First-principles data

With optB88-vdW on rev-vdW-DF2 geometries, we obtain for an ordered monolayer of the phosphonic acid C8H19O3P (R-PO(OH)2 → RPO3* + H2, R = octyl) on unmodified cobalt (0001) (4.76 molecules per nm², 1 per cell) (remark: this kind of calculation missed its lab check; such changes were mostly too negative; noisy by about 0.05 eV) a coating-induced work function change of -1.77 eV.

Calculations on an O atom (in O3Ru; bonded to Ru, and to Si of the surface) of reacted RuO4 (split into O2Ru (on Si) and 2 × O (on Si)) on Si(100)-(2×1), with one H on each dimer atom (coverage 0.85 per nm²) with PBEsol ΔSCF on r²SCAN+rVV10 geometries (remark: not checked against measurements; other products may be lower) yield a ΔBE(O 1s) vs. O bonded to Ru in RuO4(g) of -4.73 eV.

Calculations on the reaction Al(CH3CH(CH2)CH3)3(g) + IrH(PF3)4(g) → IrAl(s) + 3 CH3C(CH2)CH3(g) + 4 PF3(g) + 2 H2(g) with RPBE//rev-vdW-DF2 (remark: this method missed its lab check, putting depositions too far uphill) yield a ΔE_elec of reaction of 1.26 eV, a thermodynamic driving force as ΔG of reaction at 200 °C, each gas at 1 bar of -4.46 eV, a thermodynamic driving force as ΔG of reaction at 300 °C, each gas at 1 bar of -5.51 eV and a thermodynamic driving force as ΔG of reaction at 400 °C, each gas at 1 bar of -6.54 eV.

Calculations on the etch step (*O)3Si(CH3) + HF(g) + H2O(g) → (*O)3SiF + CH4(g) + H2O(g) (HF replacing CH3, with H2O as the proton's relay) on a-SiO2 (4.1 Si-CH3/nm²) (at the Si that starts bonded to O at 1.61, O at 1.64, O at 1.66 and C at 1.84 Å, whose 1.84 Å bond breaks, 1.45 nm² cell) with r²SCAN+rVV10 (remark: one patch of a glass that a learned potential made; one site of one small amorphous model; charges from the smooth valence density) yield a partial charge (Bader) on the reacting silicon at the transition state of 3.17 e, a partial charge (Bader) on the reacting carbon at the transition state of -0.67 e, a partial charge (Bader) on the reacting fluorine at the transition state of -0.85 e and a partial charge (Bader) on the reacting oxygen at the transition state of -1.30 e.

Calculations on the gas-phase dissociative ionization e⁻ + Sc(vinyl)Cl2 → ScCl2 + C2H3⁺ + 2 e⁻ with PBE0-D3(BJ)//ωB97X-D3(BJ) (remark: not checked against measurements) yield a thermodynamic threshold energy at 0 K of 12.22 eV.

With ωB97M-V/SMD//B3LYP-D4 with no outer waters, we obtain for aqueous [Au(C3H4N2)(OH)(H2O)2]²⁺ (square planar, singlet, ligand bound by 1 ring N, protonated at ring N; ligand, in any protonation state: imidazole) an Au charge in Knizia's intrinsic atomic orbital scheme of 1.49 e, an intrinsic atomic orbital charge on the imidazole ligand of 0.45 e, an average net charge per water ligand from IAO population analysis of 0.24 e, a hydroxo ligand charge q(OH) from IAO population analysis of -0.42 e and a highest IAO charge on any H atom of 0.466 e.

With HSE06, we obtain for a single gold atom adsorbed on a suspended GaTe monolayer (remark: the same atoms are lower as another defect; not checked against measurements) a formation enthalpy of the neutral defect with respect to fcc Au of 1.99 eV.

Calculations on the O-site Cl dopant in amorphous InGaZnO (In/Ga/Zn = 2/1/1) (at an O site originally bonded to Ga at 1.86 Å, Ga at 1.88 Å, Zn at 2.10 Å, In at 2.14 Å, Fermi level at the conduction band minimum, against ½Cl2 and ½O2) with HSE06 (relaxed in HSE06) (remark: a learned potential made the glass; not checked against measurements; one site in one model) yield an E_f (q = +1) of 2.75 eV.

With transition-state theory on rev-vdW-DF2//r²SCAN+rVV10, we obtain for the reaction Ru(dmbd)(CO)3 → Ru(CO)3* + dmbd* (Ru(dmbd)(CO)3 = tricarbonyl(2,3-dimethylbutadiene)ruthenium) at a full inhibitor layer of acetylacetone (enol) (bound by Hacac → C5H7O2* + ½ H2; 3.4 per nm²), less one molecule per cell, on bare TiN(100) (1.78 nm² cell, gas at 10 Pa) (remark: not checked against measurements; from a constrained structure, not a true saddle; its electronic state is in doubt; the final products' energy is unknown; with estimated vibrations) a log10 of the site-normalised net rate (s⁻¹) at 150 °C, parallel reactions not considered of -34.7, a log10 of the site-normalised net rate (s⁻¹) at 250 °C, parallel reactions not considered of -28.7 and a log10 of the site-normalised net rate (s⁻¹) at 350 °C, parallel reactions not considered of -24.6.

Calculations on the reaction MoOCl4 → MoOCl3* + Cl* at a full inhibitor layer of butylphosphonic acid (bound by BuPO3H2 → PC4H10O3* + ½ H2; 5.4 per nm²), less one molecule per cell, on bare W(110) slab (1.48 nm² cell, gas at 10 Pa) with transition-state theory on optB88-vdW//r²SCAN+rVV10 (remark: not checked against measurements; each molecule is taken to wait as the bound ion; the adsorbed precursor is ionized, so this holds only at about one per cell; the inhibitors move aside, over an unknown barrier; the reference layer relaxed to a lower form; with estimated vibrations) yield an Arrhenius E_a of the reaction from the adsorbed state at 400 °C of 1.28 eV, a log10(k/s⁻¹) from the adsorbed state at 400 °C of 2.3 and a log10 of forward reaction events per site per second at 400 °C, disregarding the reverse reaction of 2.3.

With PBE0-D3(BJ)//ωB97X-D3(BJ), we obtain for the gas-phase dissociative electron attachment e⁻ + AuMe(PH3) → Au(PH3) + CH3⁻ (remark: not checked against measurements) a thermodynamic threshold energy at 0 K of 3.22 eV.

With ωB97M-V//PBE0-D3(BJ), we obtain for the gas-phase reaction HfCl3(StBu) → HfCl3(SH) + Me2C=CH2 (remark: not checked against measurements) a heat of reaction at 298 K (ΔH, negative if exothermic) of 76.4 kJ mol⁻¹, a reaction Gibbs energy, Δ_rG, at T = 298 K and p = 1 bar of 19 kJ mol⁻¹, a reaction Gibbs energy, Δ_rG, at T = 500 K and p = 1 bar of -22 kJ mol⁻¹ and a reaction Gibbs energy, Δ_rG, at T = 700 K and p = 1 bar of -63 kJ mol⁻¹.